Computed values

r2SCAN meta-GGA gives a WSi2/CdS(10-10) Schottky junction an interface energy of 1.65 J/m².
r2SCAN meta-GGA gives a Sc2Pt/AlN(10-10) Schottky junction an interface energy of 1.23 J/m².